Crystal & Space group & System & Functional & Remark & ΔE$_{sub}$ [eV] \\
\hline
K$_{3}$ClI$_{2}$ & P$\bar{3}$m1 & S incorporated on the I sublattice (SI), sublattice concentration 1/8 & DFT-PBEsol & - & 2.78 \\
La$_{5}$Sb$_{3}$ & P6$_{3}$/mcm & Ge incorporated on the Sb sublattice (GeSb), sublattice concentration 1/12 & DFT-PBE & - & 0.91 \\
MoSi2-type Zr$_{2}$Cu & - & Au incorporated on the Cu sublattice (AuCu), sublattice concentration 1/9 & DFT (LDA) & doubtful: it includes the strain energy of another functional's geometry & -0.82 \\
MgZn3O4 & Pm-3m & P substituting for O (next to 2 Mg and 4 Zn), 1 in 16 & DFT-r2SCAN & - & 7.13 \\
W$_{2}$NbHfC$_{3}$ & R3m & Mo incorporated on the Nb sublattice (MoNb), sublattice concentration 1/4 & PET-OMat-S (machine-learned potential) & - & 0.49 \\
SnTaS$_{4}$ & - & Y incorporated on the Ta sublattice (YTa) in a sheet, sublattice concentration 1/6 & PET-OMat-S (machine-learned potential) & - & -1.89 \\
Bi$_{2}$K & I4$_{1}$/amd & Sr incorporated on the K sublattice (SrK), (001)-oriented, in-plane biaxial strain of +3.6%, 1 of 8 sites doped & PET-OMat-S (machine-learned potential) & - & -0.46 \\
InBSb2 & P-4m2 & Sn substituting for In, 1 in 8 & DFT-PBEsol & - & 0.50 \\
SnPtS4 & P-3m1 & Sb substituting for Sn, under +2% of biaxial strain in the (0001) plane, 1 in 4 & PBE+D3(BJ) & - & 1.04 \\
TaTi$_{2}$HfSi$_{8}$ & Pm & Mg incorporated on the Ti sublattice (MgTi) (site 2 of 2), sublattice concentration 1/4 & PET-MAD-S 1.6 (machine-learned potential) & - & 2.77 \\
cubic BaF2 & Fm-3m & La substituting for Ba, 1 in 8 & PET-OMat-S (machine-learned potential) & - & 0.85 \\
Ga$_{2}$In$_{2}$Se$_{3}$Te & P3m1 & Hg incorporated on the In sublattice (HgIn) (site 1 of 2), sublattice concentration 1/8 & PW91 & doubtful: it includes the strain energy of another functional's geometry & 0.52 \\
Zr$_{4}$HfN$_{5}$ & I4/m & C incorporated on the N sublattice (CN) (next to 2 Hf and 4 Zr), sublattice concentration 1/20 & DFT-PBE & - & 1.28 \\
WSSe & - & N incorporated on the S sublattice (NS) in a sheet, sublattice concentration 1/12 & DFT-r2SCAN & doubtful: it includes the strain energy of another functional's geometry & 1.72 \\
Mo$_{3}$WS$_{8}$ & Pmm2 & Sb incorporated on the Mo sublattice (SbMo) (site 3 of 3), sublattice concentration 1/6 & PBE+D3(BJ) & - & 5.59 \\
InAl2As3 & C222 & Ge substituting for As (next to 3 Al and 1 In), 1 in 12 & WC & doubtful: it includes the strain energy of another functional's geometry & 1.50 \\